DFT results

At the DD-PBE0 on HSE06 geometries level, Fe on La's site in hexagonal La2O3 [P-3m1] (charge +3, spin 2, about C1 symmetry, nucleus: La with 7 O at 2.32 to 2.79 Å, 3.44 Å from the atom with the most spin) (remark: hardly checked against measurements for such a metal; this charge is never the stable one; a lower, rearranged state exists; the isotropic part lacks core polarization) shows an isotropic hyperfine constant a_iso of ¹³⁹La of 11.0 MHz and a ¹³⁹La dipolar hyperfine term A_dip (A∥ = A_iso + 2A_dip) of 1.89 MHz.